First-principles data

strontium zinc arsenide (SrZn2As2) in I4/mmm; GGA-PBEsol; formation energy from the elements -0.60 eV atom⁻¹
gallium sulfide (GaS) in R-3m, Fe dopant on a Ga site (Fe_Ga), 1 of 14 replaced; HSE; theoretical highest occupied to lowest unoccupied eigenvalue gap 1.085 eV; total magnetic moment per cell 5 Bohr magnetons; largest single-site spin moment (m_max) 3.746 Bohr magnetons
SrPtIn intermetallic in P-62m, (10-10) surface plane, thickness t = 19.7 Å; r2SCAN+SOC; mean density of states in a window of roughly ±0.2 eV centred on EF 0.519 states/eV per atom
calcium copper oxide (CaCu2O3) in Pmmn, Ni dopant on a Cu site (Ni_Cu), 1 of 16 replaced; r²SCAN; lattice parameter a 4.057 angstrom; unit cell dimension b 10.16 angstrom; lattice parameter c 3.555 angstrom; doped-site bond distance d_avg, averaged over the 4 nearest neighbours 1.881 angstrom; relative change in mean atomic volume 0.041 %
Cs3Y3Zn3BiSe8 in Cmcm, far pair; HSE (remark: doubtful); theoretical maximum bandgap in the neighbourhood of the Fermi energy 1.828 eV
Hf4Co7Ge6 in Im-3m; DFT-LDA; mean density of states in a window of roughly ±0.4 eV centred on EF 0.517 states/eV per atom
Au8Ag3Ga2 intermetallic in Cmmm, (110) surface plane, thickness t = 7.0 Å; r²SCAN; surface energy 0.78 J/m2
Sr-hardystonite (Sr2ZnSi2O7), Sb dopant on a Zn site (Sb_Zn), 1 of 4 replaced; DFT-LDA (remark: doubtful); theoretical maximum bandgap in the neighbourhood of the Fermi energy 2.073 eV
Au3Cu2 intermetallic in Immm, (001) surface plane, thickness t = 15.0 Å; GGA-PBEsol; surface energy 1.33 J/m2 [observed: Cu0.4Au0.6 (alloy): mean surface energy 0.91 J/m² (1123 K)]
ytterbium vanadium oxide (YbVO4) in I4_1/amd, Ti dopant on an Yb site (Ti_Yb), 1 of 6 replaced; HSEsol; largest single-site spin moment (m_max) 0.988 Bohr magnetons
WRuCu2Al6 in Amm2, neutral Ru-on-Al antisite (site 1 of 6), 30-atom cell; GGA-PBEsol; mean density of states in a window of roughly ±0.4 eV centred on EF 0.455 states/eV per atom
SrCo2Sb2 in I4/mmm, (101) surface, 12.0 Å film; r2SCAN+rVV10; net spin moment 0.58 μB per atom